DFT results

As4Te3 (R-3m, #166)
functional: LDA
electronic density of states near the Fermi level (within about 0.2 eV): 0.094 states/eV per atom

Co3PtMn4 (Im-3m)
functional: optB88-vdW
electronic density of states near the Fermi level (within about 0.2 eV): 0.708 states/eV per atom
DOS spin polarization near EF: 80.87 %
maximum local spin moment: 3.179 μB

CoCu2 (P-62m)
functional: HISS
electronic density of states near the Fermi level (within about 0.2 eV): 0.242 states/eV per atom
DOS spin polarization near EF: -13.56 %
maximum local spin moment: 1.981 μB

TaRuFeZn (F-43m, #216)
functional: PBEsol+SOC
electronic density of states near the Fermi level (within about 0.2 eV): 0.979 states/eV per atom
maximum local spin moment: 0.750 μB
max. abs. orbital moment on a single atom: 0.048 μB

TaTiC (Pmmn, #59), lattice fixed to that of ZrTiC
functional: vdW-DF-cx
electronic density of states near the Fermi level (within about 0.2 eV): 0.626 states/eV per atom

TiCuPt (P6_3/mmc, #194), lattice fixed to that of TiIrPt
functional: r2SCAN+rVV10
electronic density of states near the Fermi level (within about 0.2 eV): 0.750 states/eV per atom

TiIrCuAl (F-43m, #216)
functional: BLYP
electronic density of states near the Fermi level (within about 0.2 eV): 0.855 states/eV per atom
avg. Fermi velocity vF: 2.715 10⁵ m/s

LiTl (Pm-3m, #221)
functional: GGA-PBEsol
electronic density of states near the Fermi level (within about 0.2 eV): 0.334 states/eV per atom
avg. Fermi velocity vF: 13.20 10⁵ m/s
isotropic shear modulus μ (Hill approximation): 18.75 GPa
modulus of elasticity (Hill average): 47.21 GPa
elastic stiffness c11: 46.83 GPa
elastic stiffness c12: 25.57 GPa

Ti5Mo4Al (P4/mmm)
functional: LDA
electronic density of states near the Fermi level (within about 0.2 eV): 1.343 states/eV per atom

HfPt2Se4Te2 (P-3m1)
functional: optB88-vdW
remark: doubtful
electronic density of states near the Fermi level (within about 0.2 eV): 0.328 states/eV per atom

SrMgCu2 (R-3m, #166)
functional: r2SCAN+SOC
electronic density of states near the Fermi level (within about 0.2 eV): 0.465 states/eV per atom
avg. Fermi velocity vF: 7.131 10⁵ m/s

Pt3SeS3Te2 (P3m1, #156), (0001) plane strained biaxially by +1.2%
functional: optB88-vdW
electronic density of states near the Fermi level (within about 0.2 eV): 0.400 states/eV per atom

Ni6InSb (P-6m2)
functional: MS2
electronic density of states near the Fermi level (within about 0.2 eV): 0.742 states/eV per atom

MoRuSi (I4mm)
functional: r2SCAN+D3(BJ)-ATM
electronic density of states near the Fermi level (within about 0.2 eV): 0.556 states/eV per atom
avg. Fermi velocity vF: 3.971 10⁵ m/s
intraband plasma frequency ωp (isotropic average): 4.829 eV
Drude ħω_p (ab-plane component): 5.295 eV
c-axis Drude plasma frequency: 3.726 eV
ρ × λ (directional average): 10.37 10⁻¹⁶ Ω m²

Sn3Si4C3 (R3m, #160)
functional: mBEEF
electronic density of states near the Fermi level (within about 0.2 eV): 0.145 states/eV per atom

Sc3As2 (R-3m, #166)
functional: r2SCAN-L
electronic density of states near the Fermi level (within about 0.2 eV): 0.883 states/eV per atom